Computed values

Ti2CuSb3 in P-4m2 by DFT-r2SCAN -> shear elastic modulus 53.9 GPa, elastic modulus 137 GPa, negative ratio of transverse to axial strain 0.27, crystallographic density Dx 7.35 g/cm^3, modulus of hydrostatic compression 101 GPa, universal elastic anisotropy index 0.44
Mg₂NiRhGe₂ in Ibam by DFT-r2SCAN -> bandwidth of hyperbolic dispersion 0.00 eV, average interband contribution to Im(ε) in the 800–2500 nm range 27
SrNiRhSb₂ in P4/nmm by DFT-r2SCAN -> D(EF) with spin-orbit interaction 0.54 per eV per atom
K3NpCl6 in P21/c by r2SCAN+rVV10 -> nearest-neighbour Np–Cl distance 2.74 Å, nearest-neighbour K–Cl distance 3.03 Å
La₃Au₃Zn in C2/m by DFT-r2SCAN -> worst-axis ρ0λ 25.7 ×10⁻¹⁶ Ω m²
La₈Ir₃PtAu₄ in R3̄m by DFT-r2SCAN -> D(EF) with spin-orbit interaction 0.54 per eV per atom
Sr2AuBi in Fm-3m by DFT-r2SCAN -> non-SOC r2SCAN band gap 0.64 eV
Y₄Fe₃Al₁₆ in P4/mmm by DFT-r2SCAN -> 4d-projected local density of states at the Fermi level per eV per yttrium atom 0.33, 3d-projected local density of states at the Fermi level per eV per iron atom 0.82, 3p-projected local density of states at the Fermi level per eV per aluminum atom 0.18
La₆SnSe₅ in C2/m by r2SCAN+rVV10 -> lightness in the CIE L*a*b* color space 60, CIELAB red-green coordinate a* 4, yellowness (b*) 3, C* value in CIELAB color space 5
Bi4V2O11 in Cm by r2SCAN shifted to the HSE06 gap -> refractive index at 589 nm for light polarized at 16° to a 2.40, 589 nm refractive index for polarization 14° off the c-axis 2.43, RI at 589 nm (along b) 2.43; vs observed: Bi2VO5.5 (alloy): refractive index 2.4 (film, at 532 nm)
AuInTe in P3m1 by r2SCAN+rVV10 -> ⟨q_Bader⟩(Au) -0.54 e, ⟨q_Bader⟩(In) 0.81 e, ⟨q_Bader⟩(Te) -0.27 e
AgAuGa2Se4 in I-4 by r2SCAN+rVV10 -> dE_g/dP 48.3 meV/GPa, theoretical dE_g/d ln V -3.16 eV, theoretical volume deformation potential of the minimum direct band gap -3.16 eV, modulus of hydrostatic compression 65.3 GPa